First-principles data

According to DFT-r2SCAN, orthorhombic ordered Ba₁.₅Ca₁.₅Ag₂ (space group #38) has a R(450 nm) of 49 %, a R(550 nm) of 58 %, a R(633 nm) of 63 % and a R(650 nm) of 64 %.
At the DFT-r2SCAN level, hexagonal Zn₃ScP₃ (space group #194) shows a rate of change of the band gap with pressure of -16.4 meV/GPa, a calculated V(dE_g/dV) of 1.41 eV, a calculated direct band gap deformation potential ∂Eg,dir/∂ln V of 1.28 eV and an inverse volume compressibility of 86.0 GPa.
According to DFT-r2SCAN, feldspar-type Ga₂SrSi₂O₈ has an electron effective mass m* of 0.47 m0.
At the DFT-r2SCAN level, Ru-99 Moessbauer spectrometry of monoclinic AgRuCa₄ (space group #15) shows an isomer shift (IS) at the Ru site relative to Ru metal of -0.08 mm/s, a ruthenium nuclear quadrupole coupling e²Qq of -0.77 mm/s, a Vzz at the Ru nucleus of -9.89 ×10²¹ V/m² and an asymmetry parameter η of the Ru EFG tensor of 0.15.
At the DFT-r2SCAN level, orthorhombic CuPtSr₂ (space group #38) shows an interband contribution to ε2 at 3 eV of 7.1 and an interband contribution to ε2 at 5 eV of 3.8.
At the DFT-HSE06 level, trigonal Ca(SCN)₂·4H₂O (space group #154) shows a calculated band gap Eg of 5.66 eV.
At the r²SCAN+U level, monoclinic BaMnP₂O₈ (space group #12) shows a hole eff. mass (b direction) of 1.3 m0, an effective mass of holes at 37° to the c-axis of 3.0 m0 and a hole effective mass at 37 degrees from the direction perpendicular to the bc plane of 15 m0.
At the r²SCAN+rVV10 level, orthorhombic Ba₃GeTe₄ (space group #31) shows a hole effective mass along the a axis of 0.62 m0, an effective mass of holes in the c direction of 1.5 m0 and a hole eff. mass (b direction) of 2.5 m0.
According to DFT-r2SCAN, orthorhombic Ru₆ScY₅ (space group #71) has a real part of the dielectric function at 633 nm of 0.62 and an Im(ε) at 633 nm of 11.
At the DFT-r2SCAN level, Ba3PtO5 (space group P4/mbm) shows a spontaneous magnetization of 0.14 T and an electron spin polarisation at εF of -100 %.
At the DFT-r2SCAN level, La4Ru2Zn (space group R-3m) shows an atomic volume of 27.6 Å^3/atom.
At the r²SCAN+U level, monoclinic V₂PuBaO₈ (space group #12) shows an atomic volume of 17.1 Å^3/atom.